Q: What does r2SCAN give for Be on Si's site next to P on C's site in 4H-SiC (P63mc) (4H polytype, charge +1, on the Si site with 4 C at 1.89 to 1.90 Å and the C site with 4 Si at 1.89 Å, atom: Be with 3 C at 1.79 to 1.85 Å and 1 P at 2.13 Å, part of the defect) (remark: the ground state's spin is unsure)?
A: The ground-state q_Bader(Be) is 1.62 e.

Task: estimate the r2SCAN result for beryllium diffusing by the vacancy mechanism in hexagonal Ru (P63/mmc, #194) (substitutional on the Ru site, paired with V_Ru).
Answer: Bader charge of Be in the lowest-energy configuration 1.39 e, local magnetic moment on Be in the most stable configuration 0 Bohr magnetons, ΔV_rel (ground state) -7.0 Å3 and minimum Be-Ru distance in the ground state 2.58 Å

Task: estimate the r2SCAN result for beryllium hopping between interstitial positions in hexagonal TaN (P-62m, #189).
Answer: net Bader charge of the Be atom in the transition state 1.12 e, μ(Be) at the transition state 0 Bohr magnetons, relaxation volume ΔV_rel at the transition state 8.3 Å3, minimum Be-N distance at the transition state 1.60 Å and minimum Be-Ta distance at the transition state 2.06 Å

Q: What does r2SCAN give for beryllium diffusing by the vacancy mechanism in cubic TiC (Fm-3m, #225) (substitutional on the Ti site, paired with V_Ti)?
A: The Bader charge of Be in the lowest-energy configuration is 1.66 e, the local magnetic moment on Be in the most stable configuration is 0 Bohr magnetons, the ΔV_rel (ground state) is -2.8 Å3 and the minimum Be-C distance in the ground state is 1.85 Å.